We ran r2SCAN on a neutral Ni-site vacancy in Ga1 Ni1 Ta1 [F-43m] (calculated in a cell of 24 atoms) and found that its mean outward relaxation of the nearest neighbours around the defect is -0.073 Å and its maximum host-atom displacement is 0.160 Å. We ran HISS on HfSn2S6 [P-31m] and found that its calculated E_gap is 2.14 eV. When Ir at the Mo position in 2H-molybdenum(IV) selenide (substitution level 1/8) is calculated with r2SCAN+D3(BJ), the lattice constant a is 3.311 Å, the c lattice constant is 12.94 Å, the average distance from the dopant site to its 6 nearest neighbors is 2.532 Å and the atomic volume change ΔΩ/Ω_0 is 0.384 %. When S4 Sn1 Zn3 [P-43m] is calculated with r2SCAN+rVV10, the directional harmonic mean hole mass ⟨1/m_h*⟩⁻¹ is 0.793 mₑ.